At the r2SCAN+rVV10 level, AuBa₄Zn (P4/mmm) shows an ε2 at 3 eV excluding the intraband (Drude) term of 4.8 and an ε2 at 5 eV excluding the intraband (Drude) term of 3.3.
According to r2SCAN+rVV10, CmH₂At (R3̄m) has a calculated band gap Eg of 1.9 eV.
According to r2SCAN, ordered RhGe₀.₅Si₀.₅ (Pmn2₁) has a resistivity–mean free path product along the worst axis of 71.7 ×10⁻¹⁶ Ω m².
At the r2SCAN level, Ba₂MgN₄W (Pmmn) shows an E_hull of 39 meV atom⁻¹, a cohesion energy of 5.19 eV atom⁻¹, a crystal density of 6.24 g/cm³ and a formation energy per atom including spin-orbit coupling of -1.073 eV atom⁻¹.
At the r2SCAN+U level, FeGe₂O₉Sr₃ (P3̄m1) shows a reflectivity (450 nm) of 15 %, a reflectivity (550 nm) of 10 %, a reflectivity (633 nm) of 8 % and a reflectivity (650 nm) of 8 %.
According to r2SCAN, Ga₃N₃Sc₄Ta₂ (C2/c) has a DOS at EF of 0.23 per eV per atom.
According to r2SCAN, Bi₂LaO₄Se (P4/mmm) has an ε2 at 0.5 eV excluding the intraband (Drude) term of 7.7, an ε2 at 0.75 eV excluding the intraband (Drude) term of 7.4, an ε2 at 1 eV excluding the intraband (Drude) term of 1.4, an ε2 at 1.25 eV excluding the intraband (Drude) term of 2.9, an ε2 at 1.5 eV excluding the intraband (Drude) term of 2.4 and an ε2 at 2 eV excluding the intraband (Drude) term of 1.2.
According to r2SCAN, CaRuBN (P4/nmm) has a lightness in the CIE L*a*b* color space of 77, a color coordinate a* of 8, a CIE b* of -2 and a CIELAB chroma C* of 8.